[r2SCAN] amorphous In-Ga-Zn oxide (In:Ga:Zn = 1:1:2), Zn atom (neighbours O at 1.90, 1.96 and 2.00 Å; H at 1.64 Å; nearest metal Zn at 2.70 Å; 1.64 Å from the defect) at an O vacancy holding one H (charge -1; as H on metal; the missing O was bonded to 1 In, 1 Ga and 2 Zn; nearest metals In at 1.7 Å, In at 2.1 Å, Zn at 2.2 Å, Ga at 2.7 Å and Zn at 3.2 Å) (remark: such values missed their lab check; a learned potential made the glass; metals trap two of the electrons, and in HSE06 such forms are almost never as stable as charge +1; includes a lasting rearrangement of the glass): C_Q(⁶⁷Zn) = -17.1 MHz, electric field gradient asymmetry parameter = 0.85
[r2SCAN+rVV10] amorphous SiO2 with 4.1 OH per nm², carrying the product of O-H* + MoCp2H2 → O-MoH(C5H5)2* + H2, H2 adsorbed, 1.45 nm² cell (remark: not checked against measurements; one patch of a glass that a learned potential made; the precursor's own reaction is doubtful; the slab has a lower form): adsorption energy for molecular (undissociated) adsorption, negative if favorable = -0.14 eV
[r2SCAN+rVV10] H-covered AlN(0001), neutral In atom on Al's site, H on three top atoms in four, 1.00 nm² cell (remark: includes a rearrangement of the surface; charges from the smooth valence density): Bader charge of the In atom (in the top atomic layer (a covered site)) = 1.35 e, Bader charge of the In atom (in the top atomic layer (a threefold site)) = 1.53 e, Bader charge of the In atom (in the third atomic layer) = 1.49 e, Bader charge of the In atom (in the fifth atomic layer) = 1.52 e
[PBEsol ΔSCF on HSE06 geometries] amorphous ZrO2 film on amorphous Al2O3, O atom (bonded to 2 Al at 1.75 to 1.81 Å and 1 Zr at 2.11 Å; 2.2 Å from the defect's centre; 1.2 Å into the amorphous Al2O3 from the interface) at interstitial H (charge -1; 0.1 Å into the amorphous Al2O3 from the interface) in a stack (remark: atoms' shifts narrowly missed their lab check; one small model of the interface; includes this model's interface dipole): O 1s core-electron binding energy shift (ΔCEBE), zeroed at the interior average of the amorphous ZrO2 film without the defect = 0.17 eV, initial-state contribution to the O 1s core-level shift relative to the mean line position inside defect-free amorphous ZrO2 = -0.64 eV, final-state term in ΔEB(O 1s), taking the interior mean of the defect-free amorphous ZrO2 as zero = 0.81 eV